When the (110) surface of Fr2NaFeCl6 in Fm-3m (7.3 Å film) is calculated with r2SCAN meta-GGA, the ionization energy is 6.70 eV. We ran r2SCAN meta-GGA on the SrCaO2(110) surface in P4/mmm, tetragonal (film thickness 12.4 Å) and found that its ionization energy is 3.78 eV. We ran MGGAC on a sheet of InGaCl6 and found that its ionization energy is 8.84 eV. When the Al2O3(010) surface in P21/c, monoclinic (film thickness 12.0 Å) is calculated with rVV10, the ionization energy is 7.38 eV. When a sheet of CrS2 in R3m (1 layer) is calculated with DFT-LDA, the ionization energy is 6.05 eV. When a (0001) thin film of Ba2NiF6 (film thickness ~9 Å, plane indexed on the ordered lattice) is calculated with rVV10, the ionization energy is 4.36 eV. We ran r2SCAN meta-GGA on the CdCN2(11-20) surface in R-3m, rhombohedral (film thickness 12.3 Å) and found that its ionization energy is 5.08 eV. When an isolated sheet of AsP5 in Cm, monoclinic (3 layers thick) is calculated with sX-LDA (remark: doubtful), the ionization energy is 5.24 eV. When the In2PSb(010) surface in Cm, monoclinic (film thickness 10.9 Å) is calculated with DFT-LDA, the ionization energy is 4.93 eV. We ran r2SCAN+D3(BJ) on an isolated sheet of GeGaSbSe in P3m1, trigonal (2 layers thick) (remark: doubtful) and found that its ionization energy is 5.13 eV. When the La2WN4(001) surface in Fddd, orthorhombic (film thickness 9.8 Å) is calculated with HSE06 hybrid DFT, the ionization energy is 5.49 eV. When the (110) surface of ScCuSnS3 in Cmc21 (7.2 Å film) is calculated with HSE06 hybrid DFT, the ionization energy is 5.54 eV. We ran mBEEF on a (010) film of MgSiPAs (about 8 Å thick ({110} on the underlying tetragonal axes)) and found that its ionization energy is 5.64 eV. We ran HISS on the (010) surface of CsBr3 in Pnma (13.1 Å film) and found that its ionization energy is 7.36 eV. We ran r2SCAN meta-GGA on the (010) surface of Ga2S3 in Cm (5.5 Å film) and found that its ionization energy is 5.83 eV. We ran PBEsol+D3(BJ) on the CdZnSSe(100) surface in Pmn21, orthorhombic (film thickness 8.1 Å) and found that its ionization energy is 6.00 eV. When a sheet of TiSn2Pt2Se10 is calculated with HSE12, the ionization energy is 6.34 eV. When the IrSbTe(001) surface in P213, cubic (film thickness 9.6 Å) is calculated with TASK, the ionization energy is 4.71 eV. When the (010) surface of GeSiN2O in Cc (11.3 Å film) is calculated with DFT (PBEsol), the ionization energy is 6.67 eV. We ran HISS on the BaPdCl4(010) surface in Pbcn, orthorhombic (film thickness 12.4 Å) and found that its ionization energy is 7.60 eV. We ran WC on a (100) thin film of BeCN2 (around 9 Å in thickness, indices relative to the ordered structure's axes, outermost C exchanged for Si) and found that its ionization energy is 4.92 eV. When the PbSe2(100) surface in I4/mcm, tetragonal (film thickness 12.8 Å) is calculated with DFT (PBEsol), the ionization energy is 4.73 eV. We ran SCAN on the MgZnO2(010) surface in Pmc21, orthorhombic (film thickness 16.8 Å) and found that its ionization energy is 5.22 eV. We ran HSE06 hybrid DFT on a (110) film of LiCaCoH6 (about 9 Å thick) and found that its ionization energy is 6.53 eV.